Calculations on an O atom (neighbours Ga at 1.85 Å (which has 5 O), In at 2.08 Å (4 O), In at 2.10 Å (6 O); 3.79 Å from the defect) at an O vacancy (charge 0; the missing O was bonded to 3 In and 1 Ga; nearest metals In at 1.9 Å, In at 2.0 Å, In at 2.5 Å, Ga at 2.5 Å and Ga at 2.9 Å) in InGaZnO4 with an amorphous structure (1 eV broadening, energy scale calibrated to ZnO's measured peak) with r2SCAN with half a core hole (remark: such values missed their lab check; a learned potential made the glass) yield an onset of the O K-edge absorption (where the cross-section reaches 0.25 Mb) of 532.22 eV, a centroid of the O K-edge absorption (over 528 to 548 eV) of 538.99 eV, a peak energy of the O K-edge absorption (1st of 3 peaks) of 534.5 eV, a peak energy of the O K-edge absorption (2nd of 3 peaks) of 539.8 eV and a peak energy of the O K-edge absorption (3rd of 3 peaks) of 542.4 eV.